DFT results

bare W(110), tricarbonyl(trimethylenemethane)ruthenium adsorbed on a full inhibitor layer of butanethiol (bound by BuSH → C4H9S* + ½ H2; 6.1 per nm²), less one molecule per cell,, 1.48 nm² cell by r²SCAN+rVV10 (remark: not checked against measurements; the reference layer relaxed to a lower form) -> molecular adsorption energy (negative if bound) -0.59 eV